First-principles data

- single Al adatom at a type-A step edge (square microfacet) of Rh(111): DFT-PBEsol shortest distance to an Rh atom at the bottom of the step 2.46 Å, adatom Bader charge at the step's foot 1.42 e, magnitude of the Hirshfeld-partitioned spin moment at the step foot 0.00 μB